Calculated properties

PBE0-D3(BJ)//ωB97X-D3(BJ) gives the gas-phase ligand exchange HfI4 + GeH4 → HfHI3 + GeH3I (remark: not checked against measurements; the saddle lies below the separated products) an enthalpic barrier at 298 K from infinitely separated reactants along the singlet reaction path of 108.0 kJ mol⁻¹.
ωB97M-V//ωB97X-D3(BJ) gives the gas-phase ligand-exchange reaction SiBr₄ + SiH₂Cl₂ → SiHBr₃ + SiHBrCl₂ (remark: not checked against measurements) an enthalpic barrier at 298 K from infinitely separated reactants along the singlet reaction path of 180.2 kJ mol⁻¹.
CCSD(T)//ωB97X-D3(BJ) predicts that the gas-phase protolysis Ti(CH3)Cl3 + H2O2 → Ti(CH3)(OOH)Cl2 + HCl (remark: the same calculation in ωB97M-V missed its lab check on activation energies; its basis overbinds saddles with such heavy atoms, so the barrier is probably too low) has an enthalpic barrier at 298 K from infinitely separated reactants along the singlet reaction path of 20.0 kJ mol⁻¹.
PW6B95-D3(BJ)//ωB97X-D3(BJ) predicts that the gas-phase reaction SiF₃OCH₃ + CH₃OH → SiF₂(OCH₃)₂ + HF (remark: the same calculation in ωB97M-V missed its lab check on activation energies) has an enthalpic barrier at 298 K from infinitely separated reactants along the singlet reaction path of 76.0 kJ mol⁻¹.
PW6B95-D3(BJ)//ωB97X-D3(BJ) predicts that the gas-phase ligand exchange TaBr5 + SiH2I2 → TaBr4I + SiH2BrI (remark: not checked against measurements) has an enthalpic barrier at 298 K from infinitely separated reactants along the singlet reaction path of 47.4 kJ mol⁻¹.
CCSD(T)//ωB97X-D3(BJ) predicts that the vapor-phase conversion of PtCl₂(CO) into PtHCl₂F(CO) via HF oxidative addition (remark: the same calculation in ωB97M-V missed its lab check on activation energies; its basis overbinds saddles with such heavy atoms, so the barrier is probably too low) has an enthalpic barrier at 298 K from infinitely separated reactants along the singlet reaction path of 114.4 kJ mol⁻¹.
r²SCAN-D4//ωB97X-D3(BJ) predicts that the gas-phase ligand-exchange reaction SiHCl₂CH₃ + Al(CH₃)₃ → SiHCl(CH₃)₂ + Al(CH₃)₂Cl (remark: not checked against measurements) has an enthalpic barrier at 298 K from infinitely separated reactants along the singlet reaction path of 60.1 kJ mol⁻¹.
r²SCAN-D4//ωB97X-D3(BJ) gives the gas-phase protolysis Rh(EtCp)(chd) + PH3 → Rh(PH2)(chd) + EtCpH (EtCpH: 1-ethylcyclopentadiene, chd: 1,3-cyclohexadiene) (remark: the same calculation in ωB97M-V missed its lab check on activation energies; the saddle lies below the separated products) an enthalpic barrier at 298 K from infinitely separated reactants along the singlet reaction path of 81.7 kJ mol⁻¹.
CCSD(T)//ωB97X-D3(BJ) gives the gas-phase ligand-exchange reaction SiH₂I₂ + BCl₃ → SiHClI₂ + BHCl₂ (remark: not checked against measurements; its basis overbinds saddles with such heavy atoms, so the barrier is probably too low) an enthalpic barrier at 298 K from infinitely separated reactants along the singlet reaction path of 94.1 kJ mol⁻¹.
PBE0-D3(BJ)//ωB97X-D3(BJ) predicts that the gas-phase reaction NbCl₃I₂ + HI → NbCl₂I₃ + HCl (remark: the same calculation in ωB97M-V missed its lab check on activation energies) has an enthalpic barrier at 298 K from infinitely separated reactants along the singlet reaction path of 12.7 kJ mol⁻¹.
PBE0-D3(BJ)//ωB97X-D3(BJ) predicts that the gas-phase ligand-exchange reaction SiH₂Br₂ + AlH₃ → SiH₃Br + AlH₂Br (remark: not checked against measurements) has an enthalpic barrier at 298 K from infinitely separated reactants along the singlet reaction path of -14.8 kJ mol⁻¹.
CCSD(T)//ωB97X-D3(BJ) predicts that the gas-phase ligand exchange InHCl2 + SiH4 → InH2Cl + SiH3Cl (remark: not checked against measurements; its basis overbinds saddles with such heavy atoms, so the barrier is probably too low) has an enthalpic barrier at 298 K from infinitely separated reactants along the singlet reaction path of 78.7 kJ mol⁻¹.
r²SCAN-D4//ωB97X-D3(BJ) gives the gas-phase abstraction Pt(CH3)3Cp + NH2 → Pt(CH2)(CH3)2Cp + NH3 (remark: the same calculation in ωB97M-V missed its lab check on activation energies) an enthalpy of the doublet transition state relative to the separated reactants at 298 K of 0.1 kJ mol⁻¹.
ωB97M-V//ωB97X-D3(BJ) predicts that the bimolecular gas-phase abstraction step CH₃ + W(CH₃)₆ → CH₄ + W(CH₂)(CH₃)₅ (remark: this method missed its lab check on activation energies) has an enthalpy of the doublet transition state relative to the separated reactants at 298 K of 34.0 kJ mol⁻¹.
PBE0-D3(BJ)//ωB97X-D3(BJ) predicts that the gas-phase ligand-exchange reaction VOCl₃ + SiH(CH₃)₃ → VH(O)Cl₂ + SiCl(CH₃)₃ (remark: not checked against measurements) has an enthalpic barrier at 298 K from infinitely separated reactants along the singlet reaction path of 62.8 kJ mol⁻¹.
CCSD(T)//ωB97X-D3(BJ) gives the gas-phase ligand-exchange reaction SiF₄ + SiH₂I₂ → SiF₃I + SiH₂FI (remark: not checked against measurements; its basis overbinds saddles with such heavy atoms, so the barrier is probably too low) an enthalpic barrier at 298 K from infinitely separated reactants along the singlet reaction path of 179.8 kJ mol⁻¹.
PBE0-D3(BJ)//ωB97X-D3(BJ) gives the reaction of GeCl₄ with Si₂Cl₆ to form GeCl₃SiCl₃ and SiCl₄ in the gas phase (remark: not checked against measurements) an enthalpic barrier at 298 K from infinitely separated reactants along the singlet reaction path of 290.2 kJ mol⁻¹.
r²SCAN-D4//ωB97X-D3(BJ) gives the vapor-phase conversion of Mo(CH₂CHCHCH₂)₂ into MoH(CH₂CHCHCH₂)₂(NH₂) via NH₃ oxidative addition (remark: the same calculation in ωB97M-V missed its lab check on activation energies) an enthalpic barrier at 298 K from infinitely separated reactants along the singlet reaction path of 3.3 kJ mol⁻¹.
r²SCAN-D4//ωB97X-D3(BJ) predicts that the gas-phase reaction MoCp2 + SiH3NHSiH3 → MoH(N(SiH3)2)Cp2 (second reactant: a molecular model of an imide bridge; surface modeled: silicon nitride) (remark: not checked against measurements) has a H(TS) − H(separated reactants) at 298 K on the triplet (S = 1) surface of 99.3 kJ mol⁻¹.
CCSD(T)//ωB97X-D3(BJ) predicts that the gas-phase reaction HfH₂(CH₃O)₂ + H₂ → HfH₃(CH₃O) + CH₃OH (remark: the same calculation in ωB97M-V missed its lab check on activation energies; the saddle lies below the separated products; its basis overbinds saddles with such heavy atoms, so the barrier is probably too low) has an enthalpic barrier at 298 K from infinitely separated reactants along the singlet reaction path of 142.3 kJ mol⁻¹.
r²SCAN-D4//ωB97X-D3(BJ) predicts that the gas-phase ligand-exchange reaction MoF₆ + GeH₄ → MoHF₅ + GeH₃F (remark: not checked against measurements) has an enthalpic barrier at 298 K from infinitely separated reactants along the singlet reaction path of 112.4 kJ mol⁻¹.
ωB97M-V//ωB97X-D3(BJ) predicts that the gas-phase ligand exchange MoHCp(CO)3 + AlCl3 → MoCpCl(CO)3 + AlHCl2 (remark: not checked against measurements; the saddle lies below the separated products) has an enthalpic barrier at 298 K from infinitely separated reactants along the singlet reaction path of 64.9 kJ mol⁻¹.
CCSD(T)//ωB97X-D3(BJ) gives the gas-phase reaction SiH₂ClOCH₃ + CH₃OH → SiH₂(OCH₃)₂ + HCl (remark: the same calculation in ωB97M-V missed its lab check on activation energies; part of the path wasn't followed, so the barrier may be higher) an enthalpic barrier at 298 K from infinitely separated reactants along the singlet reaction path of 47.3 kJ mol⁻¹.
PBE0-D3(BJ)//ωB97X-D3(BJ) gives the gas-phase reaction Al(C₂H₅)₃ + PH₃ → Al(C₂H₅)₂(PH₂) + C₂H₆ (remark: the same calculation in ωB97M-V missed its lab check on activation energies) an enthalpic barrier at 298 K from infinitely separated reactants along the singlet reaction path of 49.7 kJ mol⁻¹.
PBE0-D3(BJ)//ωB97X-D3(BJ) gives the gas-phase reaction Hf(N(CH3)2)3Cp + Si(NH2)4 → Hf(N(CH3)2)3(NH2) + Si(NH2)3(cyclo[CHCHCHCHCH]) (second reactant: a molecular model of an amino group; surface modeled: silicon nitride) (remark: not checked against measurements; the saddle lies below the separated products; another of the model's groups binds in the highest saddle, which may lie too low) an enthalpic barrier at 298 K from infinitely separated reactants along the singlet reaction path of 69.6 kJ mol⁻¹.
r²SCAN-D4//ωB97X-D3(BJ) gives the gas-phase ligand exchange NbH3Cp2 + Zn(C2H5)2 → NbH2(C2H5)Cp2 + ZnH(C2H5) (remark: not checked against measurements) an enthalpic barrier at 298 K from infinitely separated reactants along the singlet reaction path of 114.8 kJ mol⁻¹.
PBE0-D3(BJ)//ωB97X-D3(BJ) gives the gas-phase ligand-exchange reaction WH₃Cl₂ + SiH₄ → WH₄Cl + SiH₃Cl (remark: not checked against measurements; the saddle lies below the separated products; strong spin-orbit coupling is left out) an enthalpy of the doublet transition state relative to the separated reactants at 298 K of 63.7 kJ mol⁻¹.
r²SCAN-D4//ωB97X-D3(BJ) predicts that the gas-phase ligand-exchange reaction ZrHCl₃ + SiH₄ → ZrH₂Cl₂ + SiH₃Cl (remark: not checked against measurements; the saddle lies below the separated products) has an enthalpic barrier at 298 K from infinitely separated reactants along the singlet reaction path of 92.1 kJ mol⁻¹.
PW6B95-D3(BJ)//ωB97X-D3(BJ) predicts that the gas-phase ligand exchange Ti(N(CH3)2)2Cl2 + Si2H6 → TiH(N(CH3)2)2Cl + SiH3SiH2Cl (remark: not checked against measurements; the saddle lies below the separated products) has an enthalpic barrier at 298 K from infinitely separated reactants along the singlet reaction path of 106.5 kJ mol⁻¹.
r²SCAN-D4//ωB97X-D3(BJ) gives the vapor-phase conversion of IrCl(CO)₂ into IrH(CH₃)Cl(CO)₂ via CH₄ oxidative addition (remark: the same calculation in ωB97M-V missed its lab check on activation energies) an enthalpic barrier at 298 K from infinitely separated reactants along the singlet reaction path of 33.4 kJ mol⁻¹.
ωB97M-V//ωB97X-D3(BJ) gives the gas-phase protolysis Rh(EtCp)(cod) + HI → Rh(cod)I + EtCpH (EtCpH: 1-ethylcyclopentadiene, cod: 1,5-cyclooctadiene) (remark: this method missed its lab check on activation energies; the saddle lies below the separated products) an enthalpic barrier at 298 K from infinitely separated reactants along the singlet reaction path of 44.1 kJ mol⁻¹.
ωB97M-V//ωB97X-D3(BJ) predicts that the gas-phase ligand-exchange reaction SiH₃N(CH₃)₂ + BBr₃ → SiH₂BrN(CH₃)₂ + BHBr₂ (remark: not checked against measurements) has an enthalpic barrier at 298 K from infinitely separated reactants along the singlet reaction path of 21.5 kJ mol⁻¹.